{"compound": "rearranged amorphous Al₂O₃ with F", "system": "one impact of a neutral 25 eV Ar atom, impact along the surface normal, aimed at 0.1 Å from the centre of the broadest gap between the top-lying atoms, b = 0.39 Å relative to Al 1.4 Å below the top and b = 1.55 Å relative to O 0.9 Å below the top, slab at 0 K, at the peak of the force on the projectile", "method": "PBEsol on r2SCAN geometries", "remark": "not checked against measurements; one trajectory, not a mean; a learned potential made the glass", "potential energy relative to the slab at rest and the projectile at infinity [eV]": 13.01}
{"compound": "rutile GeO2", "space_group": "P42/mnm", "system": "Cr on Ge's site, charge +1, spin 1/2, about D2h symmetry, nucleus: Cr with 6 O at 1.84 to 1.88 Å, part of the defect and with the most spin", "method": "PBEsol on HSE06 geometries", "remark": "transition-metal guests' couplings missed their lab check; the orbital term is left out, and may be large", "isotropic ⁵³Cr hyperfine coupling constant [MHz]": 26.7, "b(⁵³Cr) (hyperfine convention A∥ = a_iso + 2b) [MHz]": 24.1}
{"compound": "AuAl2", "space_group": "Fm-3m", "system": "free-standing 1.1 nm thick (100) film, 7 atomic layers, both faces Al-terminated", "method": "PBEsol on rescaled r2SCAN geometries", "remark": "this method missed its lab check on elements' work functions", "work function [eV]": 4.39}
{"compound": "Zn-doped Σ9 (114)[1-10] symmetric tilt grain boundary in bcc W", "system": "occupying W lattice sites, 1.17 solutes per nm²", "method": "r²SCAN", "shortest Zn–W interatomic distance [Å]": 2.59, "net atomic charge of the Zn solute from Bader analysis [e]": -0.39, "change in grain boundary normal expansion with respect to the clean boundary [Å]": -0.07}